[PBEsol] fcc copper, V_Cu–Co_Cu pair, in the most stable geometry along its diffusion pathway (remark: a rival form or path lies close; this method missed its lab check): relaxation volume ΔV_rel = -5.2 Å^3
[harmonic transition-state theory on RPBE//rev-vdW-DF2] CH3C(CH3)O* dissociation to CH3C(CH2)O* + H* at the (0001) surface of ruthenium: log10 of the reverse rate coefficient in s⁻¹ per surface site at 300 °C, for unit coverages of the reacting species = 5.5, log10 of the probability of reaction per surface impingement from the gas at 300 °C = -9.9
[r2SCAN+rVV10] α-cristobalite SiO2(101) with 4.9 single silanols per nm², band of the bend of OH bonded to Hf and Si (the lower in wavenumber of 2 such; one mode per cell) at the reacting site before the step Hf-O-H* + HfCl4 → Hf-O-HfCl3* + HCl (earlier: HfCl4 binds at O-H and loses Cl as HCl, then H2O replaces the grafted group's Cl with OH, releasing HCl (three times)), 1.6 nm² cell (remark: not checked against measurements; less sure, as it couples to atoms that were held): integrated IR absorption intensity per cell, polarised along the surface normal = 16 km/mol
[LDA] periodic (110) heterostructure of rutile-structured TiO2 and HfO2, 3/1 cation monolayers per period, unstressed, Pm symmetry, axes as in the undistorted rutile cell, a ≤ b (remark: not checked against measurements; the rutile cell can't hold a distortion that may lower it; its symmetry isn't settled): lattice constant a = 4.633 Å, unit cell parameter b = 4.633 Å, unit cell parameter c = 3.005 Å, V/Z = 32.25 Å^3, largest cell-angle deviation Δθ_max from 90° = 1.1 degrees
[PBEsol] bcc niobium, migration of the B interstitial, path: the lowest for long-range travel (remark: an unconfirmed saddle): migration energy barrier = 0.91 eV
[PBEsol on rescaled r2SCAN geometries (VASP)] gold [Fm-3m, cubic], Bi substituting for Au at the (111) coherent twin boundary (remark: not checked against measurements): segregation energy at the site closest to the fault plane (negative = bound) = -0.088 eV
[CCSD(T) with measured sublimation enthalpies] reaction MoOCl4(g) + 3 H2(g) → Mo(s) + 4 HCl(g) + H2O(g): ΔH_rxn(298 K) = -0.89 eV
[r2SCAN + T-matrix and Boltzmann transport] baddeleyite-type hafnium oxide, oxygen vacancies, threefold-coordinated O site, +2 charge state, free-carrier scattering neglected, defect concentration 1×10²⁰ cm⁻³, lattice parameters a < b < c (remark: this method missed its lab check on dopants that give free carriers; the defect's scattering is probably a little low; the host's anharmonic force constants fit less well than usual; a lower structure may have been missed; this charge state may not be the stable one): lattice thermal conductivity κ_lat in the [100] direction at 300 K = 10.9 W/m·K, b-axis lattice thermal conductivity κ_lat at 300 K = 11.9 W/m·K, κ_ph (⊥ ab, T = 300 K) = 9.38 W/m·K
[HSE06 on r2SCAN geometries] a-Ga-Zn-O (cation ratio Ga:Zn = 1:2), Zn atom (bonded to 5 O; 3.68 Å from the defect) at interstitial H (charge +1; as a hydroxyl; nearest metals Ga at 2.4 Å, Zn at 2.5 Å, Zn at 2.5 Å, Zn at 2.6 Å and Zn at 2.8 Å) (remark: such values missed their lab check; a learned potential made the glass; includes a lasting rearrangement of the glass): C_Q (e²qQ/h) of ⁶⁷Zn = -19.7 MHz
[transition-state theory on r2SCAN+rVV10] one Br atom on free-standing monolayer h-BN with a divacancy (remark: not checked against measurements; bonds of the sheet break open; only between two bound sites, not for getting free; leaving the opening costs more; rough, by a factor of ten or more; no tunnelling): base-10 logarithm of the through-sheet barrier-crossing rate in s⁻¹ (from the landing position, 25 °C) = -2.0, log10 of the prefactor for crossing the barrier through the sheet in s⁻¹ (from where it lands, 25 °C) = 12.2, base-10 logarithm of the through-sheet barrier-crossing rate in s⁻¹ (from the landing position, 400 °C) = 5.9, log10 of the prefactor for crossing the barrier through the sheet in s⁻¹ (from where it lands, 400 °C) = 12.2
[rev-vdW-DF2] H atom transfer from adsorbed AlH2Cl to the Al-terminated θ-CuAl2(001) surface, leaving AlHCl* (remark: this method puts whole depositions too far uphill): energy change of the surface reaction, each species adsorbed on its own = 0.16 eV
[rev-vdW-DF2] reaction Al(C2H5)2(Cp)* → Al(C2H5)2* + (Cp)* on Al/Sc-terminated Al3Sc(111) (remark: this method puts whole depositions too far uphill): energy change of the surface reaction, each species adsorbed on its own = -1.00 eV
[HSE06] wurtzite ZnO [P63mc], Pt on Zn's site, charge +1, spin 1/2, about Cs symmetry, nucleus: Pt with 5 O at 2.03 to 2.21 Å, part of the defect and with the most spin (remark: transition-metal guests' couplings missed their lab check; much of the isotropic part may be the PAW potential's error; the orbital term is left out, and may be large): isotropic hyperfine interaction a_iso with platinum-195 = 1140 MHz
[ωB97X-D3(BJ)] oxidative addition (OA) saddle point of the gas-phase reaction Mo(CO)5 + HCl → MoHCl(CO)5, on the singlet surface: unsigned imaginary frequency ν_i = 860 cm^-1, d(C–H) of the additional bond between the reactants = 1.81 Å, Mayer bond order of the extra carbon–hydrogen bond connecting the two reactant fragments = 0.12, sum of Hirshfeld charges on the atoms of the first reactant = 0.18 e
[PBEsol] otherwise H-passivated (110) surface of Ge, band of the Ge-H stretch of GeH bonded to three Ge (one mode per cell) at the reacting site before the step SiH4(g) → SiH3* + H* (at two bonded surface atoms (bare Ge and bare Ge)), 1.4 nm² per periodic cell: bond length averaged over the stretching bonds = 1.558 Å
[LAK on r2SCAN geometries] amorphous In-Ga-Zn oxide (In:Ga:Zn = 3:1:1), O atom (bonded to 2 In and 1 Ga; 2.84 Å from the defect) at an O vacancy holding two H (charge 0; as two H on metals; the missing O was bonded to 1 In and 3 Zn; nearest metals Zn at 1.9 Å, Zn at 2.1 Å, In at 2.1 Å, Zn at 2.8 Å and Zn at 3.3 Å) (remark: such values missed their lab check; a learned potential made the glass): ¹⁷O quadrupolar coupling constant C_Q = 2.91 MHz
[ωB97M-V//ωB97X-D3(BJ)] gas-phase dissociative electron attachment e⁻ + Ru(PhEt)(dmbd) → Ru(dmbd)⁻ + PhEt, PhEt: ethylbenzene, dmbd: 2,3-dimethylbutadiene (remark: not checked against measurements): minimum energy thermochemically required for the reaction at 0 K = 2.88 eV
[optB88-vdW on rev-vdW-DF2 geometries] clean W(110), ordered monolayer of the phosphonic acid C8H19O3P (R-PO(OH)2 → RPO3H* + ½ H2, R = octyl), packing density 4.72 molecules/nm², 1 per supercell (remark: this kind of calculation missed its lab check; such changes were mostly too negative; noisy by about 0.05 eV): change in work function after coating (Δφ) = -3.12 eV
[LAK on r2SCAN geometries] a-In-Zn-O (cation ratio In:Zn = 1:3), O atom (bonded to 1 In and 3 Zn; 3.85 Å from the defect) at interstitial H (charge -1; as a hydroxyl; nearest metals Zn at 2.2 Å, Zn at 2.3 Å, In at 2.5 Å, In at 2.6 Å and In at 2.6 Å) (remark: such values missed their lab check; a learned potential made the glass; it may ionize in a larger cell; metals trap two of the electrons, and in HSE06 such forms are almost never as stable as charge +1; includes a lasting rearrangement of the glass): ¹⁷O quadrupolar coupling constant C_Q = 1.95 MHz
[transition-state theory with Eckart tunneling on r2SCAN-D4//ωB97X-D3(BJ) (ωB97X-V for some structures)] the gas-phase silylation WCl5 + SiHCl3 → W(SiCl3)Cl4 + HCl (remark: not checked against measurements; strong spin-orbit coupling is left out): log10 of the high-pressure-limit rate constant (cm³ molecule⁻¹ s⁻¹) at 100 °C = -30.6, log10 of the high-pressure-limit rate constant (cm³ molecule⁻¹ s⁻¹) at 200 °C = -27.2, log10 of the high-pressure-limit rate constant (cm³ molecule⁻¹ s⁻¹) at 300 °C = -25.0, log10 of the high-pressure-limit rate constant (cm³ molecule⁻¹ s⁻¹) at 400 °C = -23.3
[rev-vdW-DF2 on r2SCAN+rVV10 geometries] amorphous Na2Si2O5, reaction Na-O + H2O → Na-OH + H-O of one molecule with one Na-O bond, mean over 3 typical bonds (remark: the same calculation in r2SCAN+rVV10 missed its lab check on reaction energies; a learned potential made the glass; the search is unsure in glasses with a metal; many such bonds gave no path; at some sites the attacked bond doesn't fully break): energy of reaction from the separated gas molecule and glass, negative when energetically favored = 0.50 eV
[r2SCAN-D4//ωB97X-D3(BJ)] gaseous GeH3Cl, name: chlorogermane (remark: this method's mean absolute error is over its lab check's limit): IP_vert = 11.01 eV
[PBE0-D3(BJ)//ωB97X-D3(BJ)] gas-phase ion-pair formation e⁻ + SiMe3(OCH2CF3) → SiMe3⁺ + OCH2CF3⁻ + e⁻ (remark: not checked against measurements): minimum energy thermochemically required for the reaction at 0 K = 8.75 eV
[ωB97M-V/C-PCM//B3LYP-D4] aqueous Si-N acid hydrolysis of Si(NHSiH3)(NH2)2-NHSiH3 (SiN cluster model) with H3O⁺, plus 3 explicit H2O, etchant conc. 1 M, proceeding associatively (remark: this method missed its lab check; probably overstates the barrier, as another protonated group would leave first; ωB97M-V's Si-N barriers are far below those from measured etch rates): ΔG‡(25 °C, largest rise from reactants or any earlier minimum) = 65.9 kJ mol⁻¹, log₁₀(k_TST/s⁻¹) per bond (25 °C, [etchant] = 1 M) = 1.2